Calculated properties

## a-In-Zn-O (cation ratio In:Zn = 1:2), Zn atom (bonded to 5 O; to 4 O without the defect; 2.52 Å from the defect) at interstitial H (charge -1; as a hydroxyl; nearest metals Zn at 2.4 Å, Zn at 2.5 Å, In at 2.9 Å, Zn at 3.0 Å and In at 3.1 Å)
r2SCAN meta-GGA results
remark: not checked against measurements; a learned potential made the glass; it may ionize in a larger cell; metals trap two of the electrons, and in HSE06 such forms are almost never as stable as charge +1; includes a lasting rearrangement of the glass; without the cell's charged background, about 0.2 eV higher per unit of positive charge; with the core hole its sign may differ
initial-state Zn 1s binding energy relative to the average for zinc in the defect-free film: 0.04 eV
initial-state zinc 1s core-electron binding energy minus that of the same atom without the defect: 0.16 eV

## a-Ga-Zn-O (cation ratio Ga:Zn = 1:5), Zn atom (bonded to 5 O; 3.92 Å from the defect) at an O vacancy holding two H (charge 0; as two H on metals; the missing O was bonded to 1 Ga and 3 Zn; nearest metals Ga at 1.6 Å, Zn at 2.1 Å, Zn at 2.2 Å, Zn at 3.0 Å and Zn at 3.5 Å)
r2SCAN meta-GGA results
remark: not checked against measurements; a learned potential made the glass; includes a lasting rearrangement of the glass; with the core hole its sign may differ
initial-state Zn 1s binding energy relative to the average for zinc in the defect-free film: -0.18 eV
initial-state zinc 1s core-electron binding energy minus that of the same atom without the defect: -0.23 eV